Calculated properties

Calculations on the V_Rh–I complex in AlRh (space group No. 221) (I coordinated by 8 Al and 6 Rh) with r²SCAN (remark: not checked against measurements; the small cell strains the interstitial, raising its energy) yield a binding energy of interstitial iodine to the vacancy excluding ZPE (positive for attraction) of 6.39 eV and an E_bind(I_i–vacancy) incl. ZPE (attraction positive) of 6.40 eV.